* Cs3CaCd2Br9 in P-3m1, No. 164: r2SCAN+rVV10 ab-plane effective electron mass 0.27 m0, m_e* along c 0.36 m0
* Be2Br3Cl in Cm: r2SCAN+rVV10 electron effective mass along b 0.50 m0, electron mass 5° off the c-axis 0.56 m0, m_e* at 5° from the (100) plane normal 0.68 m0
* Mn3PtS8 in R-3m, No. 166: r2SCAN+rVV10 ab-plane effective electron mass 0.80 m0, m_e* along c 1.9 m0
* Ac2FeRhO6 in P21/c, No. 14: r2SCAN+U m_e* at 13° from the (100) plane normal 1.6 m0, electron effective mass along b 2.0 m0, electron mass 13° off the c-axis 2.3 m0